Simulation summary

crystal; system; theory; remark; log10 of the upper limit to the rate constant in s⁻¹ at 300 °C in 100 Pa of N₂
gas-phase reaction Sc(Me-amd)3 → Sc(Me-amd)2(CH3) + CH3NCNCH3; Me-amd: N,N'-dimethylacetamidinate; transition-state theory on r²SCAN-D4//PBE0-D3(BJ) with Lindemann falloff; "the same calculation in ωB97M-V missed its lab check on main-group rates; the saddle lies below the separated products; a bond opens before this saddle, over an unknown barrier"; -6.9